Calculated properties

crystal & symmetry & system & functional & remark & result \\
\hline
S at the grain boundary of a Σ3 (112)[1$\bar{1}$0] symmetric tilt bicrystal of fcc Ir & - & substitutional solute on the Ir site, 1.38 atoms nm⁻² & DFT (r2SCAN) & - & closest S-Ir approach 2.31 angstrom; net Bader charge of the S solute atom -0.20 e; solute-induced expansion normal to the boundary (relative to the clean boundary) 0.03 angstrom \\
β-carborundum & - & Cl$_\text{C}$ defect, 3C polytype, charge +2, spin 1/2, about Td symmetry, nucleus: C with 4 Si at 1.88 to 1.89 Å, 3.27 Å from the atom with the most spin, mean of 12 alike & r²SCAN on HSE06 geometries & the cell is far too small for this state; in a test radical the isotropic part was over 25% off the all-electron value & A$_{iso}$(¹³C) 2.86 MHz; dipolar part of the ¹³C hyperfine interaction, (A∥ − A$_{iso}$)/2 -0.03 MHz \\
the reaction Ni(CH3CH(CH2)CH3)Cl* + H* → NiCl* + CH3CH(CH3)CH3* on Al/Ni-terminated NiAl(110) & - & - & rev-vdW-DF2 & this method puts whole depositions too far uphill & reaction energy for separately adsorbed reactants and products -0.25 eV \\
the reaction SiH2Br* → SiH2* + Br* on Si-terminated TiSi(210) (axes b < c < a) & - & - & r²SCAN+rVV10//rev-vdW-DF2 & not checked against measurements & reaction energy for separately adsorbed reactants and products -0.14 eV \\
In-Ga-Zn oxide (amorphous, 2:2:1 metal atomic ratio) & - & O atom (bonded to 2 Ga and 2 Zn; 3.89 Å from the defect) at interstitial H (charge +1; as a hydroxyl; nearest metals Ga at 2.3 Å, Ga at 2.5 Å, Zn at 2.6 Å, In at 2.7 Å and Zn at 3.2 Å) & DFT (r2SCAN) & such values missed their lab check; a learned potential made the glass & ¹⁷O QCC (C_Q) -3.17 MHz; η (EFG) 0.67 \\
COH* → OH* + C* on Ni/Si-terminated NiSi(111) & - & - & r²SCAN+rVV10//rev-vdW-DF2 & not checked against measurements; the surface itself rearranges & reaction energy for separately adsorbed reactants and products -1.80 eV \\
p(2×1)-O/Mo(110) (0.5 ML, threefold hollow) & - & Cl atom (bonded to Hf, and to Mo of the surface) of intact adsorbed HfCl4, θ = 0.89 nm⁻² & r²SCAN ΔSCF on r²SCAN+rVV10 geometries & not checked against measurements; at best metastable, as a reacted form is lower & Cl 2p3/2 XPS chemical shift referenced to Cl bonded to Hf in the free HfCl$_4$ molecule after addition of the adsorbate-free surface's work function -2.07 eV; initial-state contribution to the Cl 2p3/2 core-level shift relative to Cl bonded to Hf in gas-phase HfCl$_4$, with the work function of the adsorbate-free surface added 0.39 eV; Cl 2p3/2 core-level shift minus its initial-state part, both relative to Cl bonded to Hf in gas-phase HfCl$_4$ and with the adsorbate-free surface work function added -2.46 eV \\
a-InGaZnO$_4$ (cooling rate 3 K/ps) & - & O atom (of a hydroxyl; neighbours In at 2.08 Å (which has 6 O), In at 2.16 Å (5 O); H at 0.981 Å; 0.98 Å from the defect) at interstitial H (charge -1; as a hydroxyl; nearest metals Ga at 2.4 Å, Ga at 2.4 Å, In at 2.6 Å, In at 2.7 Å and In at 2.9 Å) & DFT (r2SCAN) & not checked against measurements; a learned potential made the glass; metals trap two of the electrons, and in HSE06 such forms are almost never as stable as charge +1; without the cell's charged background, about 0.2 eV higher per unit of positive charge; with the core hole its sign may differ & initial-state oxygen 1s core-electron binding energy minus its mean value in the film without defects 0.33 eV; O 1s binding energy shift in the initial-state approximation, relative to the same atom without the defect 1.04 eV \\
gaseous Os(OH)3 & - & name: trihydroxoosmium & r²SCAN-D4//ωB97X-D3(BJ) & not checked against measurements; a ground state's spin is unsure & adiabatic electron affinity 1.01 eV; vertical electron detachment energy of the anion 1.11 eV \\
gas-phase ion-pair formation e⁻ + ScCl2(SMe) → ScCl2⁺ + SMe⁻ + e⁻ & - & - & PBE0-D3(BJ)//ωB97X-D3(BJ) & not checked against measurements & thermodynamic threshold energy at 0 K 9.06 eV \\
GeAsSe & Pnna & Ni$_\text{i}$ defect & r²SCAN+rVV10 & a lower state may be missing & no. of unpaired e⁻ (charge +1) 1; no. of unpaired e⁻ (charge 0) 0.0; m$_{loc}$(Ni), q = +1, PAW-sphere projection 0.77 μ_B \\
O-site Cl dopant in amorphous InGaZnO (In/Ga/Zn = 4/2/3) & - & average over sites & HSE06 (relaxed in HSE06) & a learned potential made the glass; not checked against measurements; some of its traps are shallow in r2SCAN, and may ionise in a larger cell & (+/−) thermodynamic transition level below the conduction band edge -0.90 eV \\
gaseous NbFCl3 & - & name: trichlorofluoroniobium & B2GP-PLYP-D3(BJ)//ωB97X-D3(BJ) & not checked against measurements & IP_vert 8.01 eV; AIE 7.76 eV; vertical EA 1.74 eV; adiabatic electron affinity 2.26 eV; vertical electron detachment energy of the anion 2.68 eV \\
the first transition state in the aqueous oxidation of the Si-H bond of SiH2(GeH3)-H (a cluster model of SiGe) by peracetic acid & - & 3 further explicit waters, etchant at 1 mol/L, multistep oxidation; at this point: Si-O forms and 2 H transfers & B3LYP-D4/C-PCM & - & d(Si–H) for the bond to the leaving group 1.491 angstrom; abs(ν$_{imag}$) 372 cm-1; interatomic distance r(Si-O) for the developing bond 2.015 angstrom; forming bond–leaving group bond angle 79 ° \\
BNB adsorbed on Ru(0001) & - & - & rev-vdW-DF2 & - & net Bader charge of the adsorbate -0.35 e; ΔΦ$_{ads}$ at an area of 1.02 nm² per adsorbate 0.08 eV; highest harmonic vibrational frequency of the adsorbate 1259 cm-1 \\
gas-phase reaction Cu3I3 → 3 CuI & - & - & rev-vdW-DF2//PBE0-D3(BJ) & not checked against measurements & ΔH$_d$ at 298 K (dissociation) 498.8 kJ/mol \\
gas-phase dissociative electron attachment e⁻ + AlH(NMe2) → AlH⁻ + NMe2 & - & - & ωB97M-V//ωB97X-D3(BJ) & not checked against measurements & thermodynamic threshold energy at 0 K 2.25 eV \\
non-crystalline In-Zn oxide of metal composition In:Zn = 1:1 & - & In atom (neighbours O at 2.10, 2.11, 2.13, 2.32 and 2.53 Å; nearest metal Zn at 3.10 Å; 2.11 Å from the defect) at an O vacancy (charge +1; the missing O was bonded to 1 In and 2 Zn; nearest metals Zn at 1.7 Å, Zn at 1.9 Å, In at 2.1 Å, Zn at 3.4 Å and Zn at 3.5 Å) & LAK on r²SCAN geometries & not checked against measurements; a learned potential made the glass; the isotropic part lacks core polarization; this form is never the stable one in HSE06 & ¹¹⁵In isotropic hyperfine coupling constant 227 MHz; smallest-magnitude eigenvalue of the In-115 hyperfine matrix 199 MHz; principal value of A(¹¹⁵In) with the second-largest magnitude 200 MHz; ¹¹⁵In hyperfine interaction along the principal axis of strongest coupling 283 MHz \\
Al & Fm-3m & H-O pair (interstitial H and interstitial O), 108-site supercell & PBEsol on rescaled r²SCAN geometries & not checked against measurements; takes r2SCAN's k-mesh correction, which is too large for this functional; only an order of magnitude, with no vibrational entropy & common logarithm of the equilibrium pair formation constant at 100 °C (pairs over the product of unbound solutes, each normalised per host atom, at infinite dilution) 2.1; common logarithm of the equilibrium pair formation constant at 400 °C (pairs over the product of unbound solutes, each normalised per host atom, at infinite dilution) 1.6 \\
SiCH3 adsorbed on Si-terminated C49-TiSi2(021) (axes a < c < b) & - & - & rev-vdW-DF2 & this method missed its lab check & E$_{form}$ (ref. CH$_4$(g), SiH$_4$(g), H$_2$(g)) -0.51 eV \\
clean W(110) & - & reaction RuCp2 → Ru(C5H5)* + C5H5* (RuCp2 = bis(cyclopentadienyl)ruthenium), A = 1.13 nm² per cell & r²SCAN+rVV10 & crowded by its periodic images & partial charge of the reacting Ru atom at the transition state from Bader analysis -0.17 e \\
Cl-terminated Si(001)-(2×1) with one subsurface Ge atom directly below the reaction site & - & reaction SiH4(g) + Cl* → H* + SiH3Cl(g) (exchange with a surface group; the two bonds swap partners) at a surface Si atom, A = 2.36 nm² per surface cell & HSE06-D3(BJ)//r²SCAN+rVV10 & not checked against measurements; includes a rearrangement after desorption & energy of desorption of the gaseous product 0.02 eV \\
O-site N dopant in amorphous InGaZnO (In/Ga/Zn = 4/1/1) & - & in place of an O atom that was bonded to four In atoms at 2.14, 2.18, 2.24 and 2.40 Å & HISS & a learned potential made the glass; not checked against measurements, and a related check on crystals missed; one site in one model & reaction energy ΔE for V_O (charge 0) + ½N$_2$ → filled site (charge -1) with E$_F$ at the conduction band minimum (negative if favourable) 0.29 eV; reaction energy ΔE for V_O (charge +2) + ½N$_2$ → filled site (charge -1) with E$_F$ at the conduction band minimum (negative if favourable) -0.79 eV \\
amorphous HfO$_2$ surface with an OH density of 6.7 nm⁻² & - & reaction O-H* + HfCp(NMe2)3 → O-Hf(C5H5)(NMe2)2* + HNMe2 (HfCp(NMe2)3 = (cyclopentadienyl)tris(dimethylamido)hafnium) at a full inhibitor layer of hexanethiol (bound by HexSH + OH* → C6H13S* + H2O; 4.2 per nm²), less one molecule per cell,, A = 1.19 nm² per cell & r²SCAN+rVV10 & a surface atom is drawn up, over an unknown barrier; an unconfirmed saddle; one patch of a glass that a learned potential made & partial charge of the reacting O atom at the transition state from Bader analysis -1.23 e; partial charge of the reacting H atom at the transition state from Bader analysis 0.55 e; partial charge of the reacting Hf atom at the transition state from Bader analysis 2.37 e; partial charge of the reacting N atom at the transition state from Bader analysis -1.24 e \\